[r²SCAN] 4H-SiC, complex formed by a H interstitial defect and an O interstitial defect, 4H polytype, charge +1, Cs symmetry, atom: the defect's H, with 1 C as neighbours: single-atom (Einstein) wavenumber (stiffest axis, with all other atoms held) = 2937 cm-1, single-atom (Einstein) wavenumber (middle axis, with all other atoms held) = 1485 cm-1, single-atom (Einstein) wavenumber (softest axis, with all other atoms held) = 1036 cm-1